{"formula": "V2Zr2C3", "sg": "C2/m, monoclinic", "case": "temperature: 300", "xc": "Boltzmann equation in PET-MAD, on a structure that the potential relaxed and DFT didn't", "remark": "without scattering by electrons; metallic, and in good metals electrons carry most of the heat; the lattice part leaves out scattering by electrons, so may be too high", "b-axis lattice thermal conductivity at 300 K (machine-learned interatomic potential, phonon BTE) [W/m·K]": 36.52, "c-axis κ_lat at 300 K from Boltzmann transport with a machine-learned force field [W/m·K]": 21.22}